Crystal, Space group, Case, Theory, Remark, Result
"indium zinc oxide (amorphous, 5 In per 1 Zn)", -, "O atom (neighbours Zn at 2.02 Å (which has 4 O), In at 2.09 Å (6 O), In at 2.21 Å (6 O), In at 2.29 Å (6 O)), pristine, quenched model 6", r2SCAN ΔSCF, not checked against measurements; a learned potential made the glass, "E_B(O 1s) − ⟨E_B(O 1s, defect-free film)⟩ -0.44 eV"
bond-breaking step HCOOH* → HCOO* + hydrogen adatom on iridium (111) with a preadsorbed CH₂CHCH₂ density of 2.9 nm⁻², -, simulation cell of 1.03 nm² in the surface plane, rev-vdW-DF2, not checked against measurements, reaction energy with each species adsorbed separately -0.76 eV
Au(111) (clean surface), -, "surface Au atom (bonded to 9 Au, and to Cl of the adsorbate; level with the adsorbate-free surface's top heavy atom; one of 3 alike) beside the adsorbed product of the step SiH2Cl2 → SiH2Cl* + Cl*, adsorbed at a surface density of 0.86 × 10¹⁴ per cm²", PBEsol ΔSCF on r2SCAN+rVV10 geometries, "its lab check passed, but had no case like this; the real surface's full reconstruction is left out; the product may have lower forms", "binding energy of the Au 4f7/2 photoemission line (zero at the Fermi level, calibrated using one measured line) 83.56 eV; Au 4f7/2 CLS relative to the substrate component -0.38 eV"
clean (2×2)-reconstructed GaAs(111)A surface, -, "reaction Sb(CH3)3(g) → Sb(CH3)2* + CH3* (dissociative adsorption; Sb(CH3)2 goes to the Ga atom and CH3 to the As atom) at two bonded surface atoms (bare Ga and bare As), 1.66 nm² slab cell", HSE06-D3(BJ)//r2SCAN+rVV10, not checked against measurements, adsorption energy before reaction (negative if bound) -1.07 eV; E_rxn (product vs. separated reactants) -0.49 eV
"a 2-atom Al cluster on bare WC(0001), ending in W", -, "lowest form found, unreacted with the surface", r2SCAN+rVV10, this method missed its lab check, energy released per atom when isolated adatoms aggregate into the cluster (positive if exothermic) 0.44 eV; energy to remove one atom from the cluster as an isolated adatom 0.88 eV
purple plague (AuAl₂), No. 225, "Mg diffusion by exchange with a vacancy, Al sublattice, paired with V_Al, rich limits at the elemental references or the onset of spontaneous vacancy formation, other compounds not considered", RPBE on r2SCAN geometries, the same calculation in r2SCAN missed its lab check; diffusion in real samples may be far faster, diffusion activation energy at the equilibrium vacancy concentration under Au-rich conditions 1.74 eV; diffusion activation energy at the equilibrium vacancy concentration under Al-rich conditions 2.37 eV
"orthorhombic antipolar ZrO₂ (space group No. 61, Pbca) containing neodymium on 6.25% of its cation sites and charge-balancing oxygen vacancies on 1.56% of its O sites", -, "polar-phase (111) in-plane lattice, ε_∥ = -2%, this phase in its lowest-energy epitaxial orientation, single quasirandom Zr₃₀Nd₂O₆₃ supercell", r²SCAN, not checked against measurements; 4f levels left out, calculated E_gap (counting any defect levels) 3.80 eV
beta-silicon nitride, -, "P–Ge defect pair (P_{Si}–Ge_{Si}), net magnetization 0 μB (q = -1), 1 μB (q = -2), metastable geometry for q = -2", r²SCAN, it has rearranged away from the named sites; one charge is never the lowest (negative U); such values missed their lab check, "structural relaxation energy of the q = -1 state from the atomic positions of the q = -2 state 1.45 eV; HR factor, q = -1, starting at the q = -2 geometry 34; effective mode energy in charge state -1, one-dimensional -1/-2 configuration coordinate 38 meV; effective mode energy in charge state -2, one-dimensional -1/-2 configuration coordinate 36 meV; emission linewidth at 0 K for hole capture by the -2 charge state 0.62 eV"
"BCl* + * → B* + Cl* on Rh(100), with * a surface site", -, -, r2SCAN+rVV10//rev-vdW-DF2, the same calculation in rev-vdW-DF2 missed its lab check; the saddle has no imaginary mode on a rigid slab, "E_TS − E_IS, with the adsorbed reactant as initial state 0.16 eV"
CH₄ over fluorinated m-ZrO₂(001) (7.5 F_br per nm²), -, associative (non-dissociative) adsorption at 0.93 nm⁻², r2SCAN+rVV10, -, "E_def(surface) 0.03 eV; ΔE_def of the adsorbate 0.01 eV; adsorbate-slab interaction energy, excluding deformation energies -0.32 eV; non-local van der Waals contribution to the adsorption energy -0.14 eV; ΔZPE_ads 0.04 eV; largest harmonic wavenumber of the adsorbed species 3175 cm-1"
PZT 50/50 (Pb₂ZrTiO₆), No. 160, "Mo-on-Ti substitution, μ_i = μ_i(pure element) for every species", HSE06, a hybrid suits this metal reservoir poorly; not checked against measurements, E_form at the VBM (q = +2) -0.34 eV
reaction Al(CH3)3* → Al(CH3)2* + CH3* on Al-terminated RuAl(100) precovered with 1.9 chd per nm², -, "1.61 nm² cell, chd: 1,3-cyclohexadiene", RPBE//rev-vdW-DF2, the clean surface's cell may differ in width, "change in transition-state energy from the clean surface, with both energies relative to the gas 0.30 eV"
O vacancy with added NH near the interface of Al2O3 on Al0.25Ga0.75N(0001), -, "a-Al₂O₃/Al₀.₂₅Ga₀.₇₅N(0001) Ga-face, interface 1, 0.8 Å into the a-Al₂O₃", HISS, one site in one model; shallow levels aren't counted, stable charge state at the VBM of Al₀.₂₅Ga₀.₇₅N 2 e; lowest-energy charge state with the Fermi level at the Al₀.₂₅Ga₀.₇₅N CBM 0.00 e
reaction Ti(N(CH3)2)3(Cp)* → Ti(N(CH3)2)2(Cp)* + N(CH3)2* on Si-terminated C54-TiSi2(111) precovered with 4.4 I per nm², -, simulation cell of 1.82 nm² in the surface plane, r2SCAN+rVV10//rev-vdW-DF2, "the same calculation in rev-vdW-DF2 missed its lab check on clean surfaces' barriers; the layer rearranges into a higher form than its reference, and a lower one may exist; it binds differently on the clean surface", "change in transition-state energy from the clean surface, with both energies relative to the gas 1.00 eV"
cubic calcium fluoride, -, "vacancy–O defect pair (V_{F}–O_{F}), charge -1, C2v symmetry, local vibrational mode: the 3rd highest of 3", RPBE at r2SCAN's lattice, may lie within the host's longitudinal optical band, harmonic frequency ω 460 cm-1
one Br atom on free-standing graphene with a divacancy whose 4 rim atoms are replaced by O, -, -, HSE06-D3(BJ) on r2SCAN+rVV10 geometries, "r2SCAN+rVV10 missed the one such barrier measured; bonds of the sheet break open; partly strain, at r2SCAN+rVV10's lattice constant", "TS energy for crossing the sheet (free-atom reference) 2.04 eV; through-sheet TS energy relative to ½ Br₂ 3.19 eV; relative energy of the penetration transition state, pristine-sheet adatom reference 2.62 eV"